{"formula": "La3AsS", "sg": "P21/m", "xc": "r2SCAN meta-GGA", "DOS within ~0.2 eV of EF [states/eV per atom]": 0.874}
{"formula": "cubic Ru2CoSi", "sg": "F-43m", "case": "lattice fixed to that of Fe2CoSi", "xc": "r2SCAN meta-GGA", "DOS within ~0.2 eV of EF [states/eV per atom]": 0.806, "Fermi velocity averaged over the Fermi surface [10⁵ m/s]": 3.236, "spin polarization near the Fermi level [%]": 24.73, "modulus of rigidity (Hill average) [GPa]": 71.49, "E_VRH [GPa]": 204.2, "single-crystal elastic constant C11 [GPa]": 492.2}